## Ge4 S3 Se1 (#2), substitutional bromine on the sulfur site (Br_S), ordered-alloy cell, site 2i, Ge coordination number 3, mean interatomic distance to these Ge atoms 2.44 Å
HSE06 results
Br–Ge nearest-neighbour bond length for charge +1: 2.67 angstrom
off-center distance of the Br dopant, charge state +1: 0.03 angstrom
Br–Ge nearest-neighbour bond length for charge -1: 2.68 angstrom
off-center distance of the Br dopant, charge state -1: 0.37 angstrom